Crystal, Symmetry, System, Theory, Remark, Result
h-BN, P63/mmc, "B on N's site next to C on N's site, at the measured lattice, charge +3, atom: C with 4 B at 1.54 to 1.59 Å, part of the defect", PBEsol ΔSCF on r2SCAN geometries, such values missed their lab check, C 1s core-level binding energy shift relative to substitutional C on the N site in charge state -1 5.89 eV
"hydroxylated monoclinic HfO2(-111), with 2.3 terminal OH and 2.3 bridging OH per nm²", -, "C atom (in COS; bonded to O and S, and to O of the surface) of reacted COS (turned into CHO2S (with OH from the slab, on Hf)), coverage 0.76 per nm²", HSE06 ΔSCF on r2SCAN+rVV10 geometries, "not checked against measurements; other products may be lower; less sure, as electrons probably drifted into a level that the hole pulls down", C 1s binding energy shift relative to C bonded to O and S in gas-phase COS -1.17 eV
α-cristobalite SiO2(101) with 4.9 Q³ silanols/nm², -, "C atom (in C4H10GaO3; bonded to 3 H and C; one of 2 alike) of the adsorbed product of the step O-GaEt2* + O3 → O-GaEt(OOOEt)* (earlier: GaEt3 binds at O-H and loses Et as C2H6), coverage 0.61 per nm²", r2SCAN ΔSCF on r2SCAN+rVV10 geometries, not checked against measurements; the product may have lower forms, C 1s chemical shift ΔE_b against C with 3 H and one C as neighbours in triethylgallium vapour -0.27 eV; initial-state part of the C 1s shift (relative to C bonded to 3 H and C in gaseous GaEt3) 0.22 eV; ΔE_FS(C 1s) relative to C bonded to 3 H and C in gaseous GaEt3 -0.49 eV
clean (111) surface of Cu2O, -, "C atom (bonded to 3 H and C) of intact adsorbed EtSH, coverage 0.81 per nm²", HSE06 ΔSCF on r2SCAN+rVV10 geometries, "not checked against measurements; another termination may be more stable; the surface is metastable, as it has a lower form", binding-energy shift of the C 1s photoelectron peak relative to C attached to 3 H and one C in gaseous ethanethiol -0.35 eV